| Formula | Space group | Case | Theory | Remark | Result |
|---|---|---|---|---|---|
| Mg2Cd3S4Te | R3m | neutral Mg interstitial, 40-atom cell, from the pure elements | rMS-RPBEl | doubtful: it includes the strain energy of another functional's geometry | formation energy E_f 2.59 eV |
| MoAl5 | P6322 | Sb substituting for Mo, 1 in 8 | PBEsol | - | substitution energy 3.85 eV |
| HfSeHI | R3m, #160 | - | HSE06+D3 | - | lattice parameter a 3.635 Å; lattice parameter c 21.34 Å; density ρ 7.861 g cm⁻³; mean nearest-neighbour (NN) spacing 2.436 Å; average bond length from Se to its 6 closest atoms 2.716 Å |
| Na3B20 | Cmmm, #65 | v_B^× (site 4 of 6), boron-rich, 46 atoms/cell | r²SCAN+D3(BJ)-ATM | - | formation energy E_f 3.55 eV |